DFT results

LiAgAl2Se4 (I-4) | PET-MAD-S 1.6 (machine-learned potential) | Voigt–Reuss–Hill shear modulus: 19.57 GPa | VRH-averaged elastic modulus E: 51.37 GPa | C11: 63.63 GPa | C12: 34.09 GPa | C13: 38.82 GPa | C33: 60.04 GPa
AgCu2Al4 (I4/mmm, No. 139) | MACE-MPA-0 (machine-learned potential) | Voigt–Reuss–Hill shear modulus: 14.61 GPa | VRH-averaged elastic modulus E: 41.54 GPa | C11: 88.73 GPa | C12: 87.94 GPa | C13: 81.34 GPa | C33: 126.4 GPa
TaNb3AsN3 (Pmm2, No. 25) | PET-OMat-S (machine-learned potential) | Voigt–Reuss–Hill shear modulus: 120.7 GPa | VRH-averaged elastic modulus E: 310.2 GPa | VRH Poisson's ratio: 0.285 | longitudinal wave velocity of the polycrystalline aggregate: 6.545 km/s | polycrystalline shear wave velocity: 3.588 km/s | elastic Debye temperature θ_D: 509.6 K
Ca2Nb2O7 (C2/m) | SevenNet-0 (machine-learned potential) | Voigt–Reuss–Hill shear modulus: 26.06 GPa | VRH-averaged elastic modulus E: 70.75 GPa | VRH Poisson's ratio: 0.357 | longitudinal wave velocity of the polycrystalline aggregate: 5.857 km/s | polycrystalline shear wave velocity: 2.760 km/s | elastic Debye temperature θ_D: 361.9 K
TiPtCu2 (P4/mmm, No. 123) | PET-OMat-S (machine-learned potential) | Voigt–Reuss–Hill shear modulus: 33.76 GPa | VRH-averaged elastic modulus E: 94.26 GPa | C11: 189.8 GPa | C12: 163.1 GPa | C13: 122.7 GPa | C33: 178.5 GPa
magnesium gallium selenide (MgGa2Se4) (I-42m, No. 121) | PBEsol | Voigt–Reuss–Hill shear modulus: 18.45 GPa | VRH-averaged elastic modulus E: 47.79 GPa | C11: 61.07 GPa | C12: 46.54 GPa | C13: 25.21 GPa
ordered In0.75Al0.25As0.5P0.5 (Fmm2, No. 42) | r2SCAN | Voigt–Reuss–Hill shear modulus: 35.33 GPa | VRH-averaged elastic modulus E: 90.30 GPa | VRH Poisson's ratio: 0.278 | H_V (empirical estimate): 5.335 GPa | longitudinal wave velocity of the polycrystalline aggregate: 4.924 km/s
Sc5InN6 (P2/m, No. 10) | MACE-MPA-0 (machine-learned potential) | Voigt–Reuss–Hill shear modulus: 139.2 GPa | VRH-averaged elastic modulus E: 334.8 GPa | VRH Poisson's ratio: 0.203 | longitudinal wave velocity of the polycrystalline aggregate: 8.629 km/s | polycrystalline shear wave velocity: 5.269 km/s | elastic Debye temperature θ_D: 763.3 K
H2As2ZrO6 (P-3) | SevenNet-0+D3(BJ) (machine-learned potential) | Voigt–Reuss–Hill shear modulus: 22.07 GPa | VRH-averaged elastic modulus E: 40.62 GPa | C11: 62.38 GPa | C12: -20.81 GPa | C13: 1.05 GPa | C33: 22.01 GPa
Cs2CrF5 (P4/mmm, No. 123) | PBEsol | Voigt–Reuss–Hill shear modulus: 14.94 GPa | VRH-averaged elastic modulus E: 37.68 GPa | Γ-point frequency of the computational cell's topmost phonon branch: 560.5 1/cm | largest single-site spin moment (m_max): 2.467 μB | VRH Poisson's ratio: 0.261 | longitudinal wave velocity of the polycrystalline aggregate: 3.365 km/s
ZrHfPt (P4/nmm, No. 129) | PET-OMat-S (machine-learned potential) | Voigt–Reuss–Hill shear modulus: 50.65 GPa | VRH-averaged elastic modulus E: 135.9 GPa | C11: 224.2 GPa | C12: 125.1 GPa | C13: 118.3 GPa | C33: 153.3 GPa
ordered Sr0.5Ca0.5O (Pnma, No. 62) | SevenNet-0 (machine-learned potential) | Voigt–Reuss–Hill shear modulus: 29.54 GPa | VRH-averaged elastic modulus E: 78.87 GPa | VRH Poisson's ratio: 0.335 | longitudinal wave velocity of the polycrystalline aggregate: 5.412 km/s | polycrystalline shear wave velocity: 2.696 km/s | elastic Debye temperature θ_D: 355.1 K
HfSe2Cl2 (P-1) | PET-OMAD-S+D3(BJ) (machine-learned potential) | Voigt–Reuss–Hill shear modulus: 19.41 GPa | VRH-averaged elastic modulus E: 48.43 GPa | VRH Poisson's ratio: 0.248
SrZrPd2 (P4/mmm, No. 123) | PET-OMAD-S (machine-learned potential) | Voigt–Reuss–Hill shear modulus: 27.21 GPa | VRH-averaged elastic modulus E: 72.69 GPa | C11: 113.8 GPa | C12: 71.85 GPa | C13: 43.43 GPa | C33: 120.3 GPa
GaAl5P6 (Pmm2, No. 25) | r2SCAN | Voigt–Reuss–Hill shear modulus: 53.23 GPa | VRH-averaged elastic modulus E: 133.6 GPa | VRH Poisson's ratio: 0.255 | H_V (empirical estimate): 8.037 GPa | longitudinal wave velocity of the polycrystalline aggregate: 7.824 km/s
La4O4TeS (Cmmm) | PBEsol | Voigt–Reuss–Hill shear modulus: 29.77 GPa | VRH-averaged elastic modulus E: 78.91 GPa | VRH Poisson's ratio: 0.325 | longitudinal wave velocity of the polycrystalline aggregate: 4.264 km/s | polycrystalline shear wave velocity: 2.170 km/s
YWN3 (P21/m, No. 11) | PET-OMAD-S (machine-learned potential) | Voigt–Reuss–Hill shear modulus: 44.98 GPa | VRH-averaged elastic modulus E: 114.8 GPa | VRH Poisson's ratio: 0.276 | longitudinal wave velocity of the polycrystalline aggregate: 4.637 km/s | polycrystalline shear wave velocity: 2.578 km/s | elastic Debye temperature θ_D: 343.2 K
Ta4ZrNbC2N4 (Cm) | MACE-MPA-0 (machine-learned potential) | Voigt–Reuss–Hill shear modulus: 91.09 GPa | VRH-averaged elastic modulus E: 244.3 GPa | Γ-point frequency of the computational cell's topmost phonon branch: 554.4 1/cm | ΔE_mix vs. Pm Ta2NbCN2 and Pm Ta2ZrCN2: -0.423 meV per atom | VRH Poisson's ratio: 0.341 | longitudinal wave velocity of the polycrystalline aggregate: 5.752 km/s
AgMg2GaS4 (I-42m) | PET-OMat-S (machine-learned potential) | Voigt–Reuss–Hill shear modulus: 18.75 GPa | VRH-averaged elastic modulus E: 50.66 GPa | C11: 73.33 GPa | C12: 49.16 GPa | C13: 49.44 GPa | C33: 68.31 GPa
Ge6S2Se3Te (C2/m) | PET-OMat-S (machine-learned potential) | Voigt–Reuss–Hill shear modulus: 22.21 GPa | VRH-averaged elastic modulus E: 54.46 GPa | VRH Poisson's ratio: 0.226 | longitudinal wave velocity of the polycrystalline aggregate: 3.513 km/s | polycrystalline shear wave velocity: 2.090 km/s | elastic Debye temperature θ_D: 240.4 K
ordered HfSi0.25Ge0.75 (Pm, No. 6) | PET-MAD-S 1.6 (machine-learned potential) | Voigt–Reuss–Hill shear modulus: 65.39 GPa | VRH-averaged elastic modulus E: 167.6 GPa | Γ-point frequency of the computational cell's topmost phonon branch: 336.7 1/cm | ΔE_mix vs. Pnma HfGe and Pnma HfSi: 5.916 meV per atom | VRH Poisson's ratio: 0.282 | longitudinal wave velocity of the polycrystalline aggregate: 4.385 km/s
AgCuSb (F-43m, No. 216) | PET-OMAD-S (machine-learned potential) | Voigt–Reuss–Hill shear modulus: 20.54 GPa | VRH-averaged elastic modulus E: 57.09 GPa | C11: 108.1 GPa | C12: 75.31 GPa | C44: 23.89 GPa | VRH Poisson's ratio: 0.390
InGaAl4N3P3 (Cm, No. 8) | PET-MAD-S 1.6 (machine-learned potential) | Voigt–Reuss–Hill shear modulus: 64.35 GPa | VRH-averaged elastic modulus E: 163.5 GPa | Γ-point frequency of the computational cell's topmost phonon branch: 697.6 1/cm | ΔE_mix vs. Cm Ga2Al4N3P3 and Cm In2Al4N3P3: -2.679 meV per atom | VRH Poisson's ratio: 0.270 | H_V (empirical estimate): 9.718 GPa
Ru3PdAl4 (Im-3m, No. 229) | PET-OMAD-S (machine-learned potential) | Voigt–Reuss–Hill shear modulus: 106.0 GPa | VRH-averaged elastic modulus E: 269.3 GPa | Γ-point frequency of the computational cell's topmost phonon branch: 346.0 1/cm | ΔE_mix vs. Pm-3m PdAl and Pm-3m RuAl: -61.47 meV per atom | VRH Poisson's ratio: 0.270 | longitudinal wave velocity of the polycrystalline aggregate: 6.443 km/s
Cu3Au-type NbIr3 | PET-OMAD-S (machine-learned potential) | Voigt–Reuss–Hill shear modulus: 191.2 GPa | VRH-averaged elastic modulus E: 474.3 GPa | C11: 493.6 GPa | C12: 209.5 GPa | C44: 233.4 GPa | VRH Poisson's ratio: 0.240
Cd2HgBeS4 (R3m) | PET-OMat-S (machine-learned potential) | Voigt–Reuss–Hill shear modulus: 14.41 GPa | VRH-averaged elastic modulus E: 39.85 GPa | C11: 67.00 GPa | C12: 49.07 GPa | C13: 42.14 GPa | C33: 116.9 GPa
Cu3NbSe3Te (R3m, No. 160) | PET-OMAD-S (machine-learned potential) | Voigt–Reuss–Hill shear modulus: 22.77 GPa | VRH-averaged elastic modulus E: 56.93 GPa | C11: 64.65 GPa | C12: 20.25 GPa | C13: 26.09 GPa | C33: 68.26 GPa
LiSi2P3 (Imm2, No. 44) | SevenNet-l3i5 (machine-learned potential) | Voigt–Reuss–Hill shear modulus: 31.24 GPa | VRH-averaged elastic modulus E: 81.93 GPa | VRH Poisson's ratio: 0.311 | longitudinal wave velocity of the polycrystalline aggregate: 7.103 km/s | polycrystalline shear wave velocity: 3.716 km/s | elastic Debye temperature θ_D: 463.1 K
Zn5NiO6 (C2/m, No. 12) | PET-OMat-S (machine-learned potential) | Voigt–Reuss–Hill shear modulus: 61.46 GPa | VRH-averaged elastic modulus E: 164.0 GPa | VRH Poisson's ratio: 0.334 | longitudinal wave velocity of the polycrystalline aggregate: 6.103 km/s | polycrystalline shear wave velocity: 3.048 km/s | elastic Debye temperature θ_D: 471.4 K
ordered AlP0.6As0.2Sb0.2 (R3m, No. 160) | PBEsol | Voigt–Reuss–Hill shear modulus: 39.61 GPa | VRH-averaged elastic modulus E: 101.0 GPa | C11: 134.2 GPa | C12: 47.31 GPa | C13: 40.08 GPa | C33: 147.4 GPa
PdNi5 (P-6m2, No. 187) | EAM (force field) | Voigt–Reuss–Hill shear modulus: 61.17 GPa | VRH-averaged elastic modulus E: 161.5 GPa | C11: 267.2 GPa | C12: 133.7 GPa | C13: 81.97 GPa | C33: 232.2 GPa
V4AlMo3 (Fmmm, No. 69) | SevenNet-0 (machine-learned potential) | Voigt–Reuss–Hill shear modulus: 24.35 GPa | VRH-averaged elastic modulus E: 70.11 GPa | VRH Poisson's ratio: 0.440 | longitudinal wave velocity of the polycrystalline aggregate: 5.574 km/s | polycrystalline shear wave velocity: 1.826 km/s | elastic Debye temperature θ_D: 252.3 K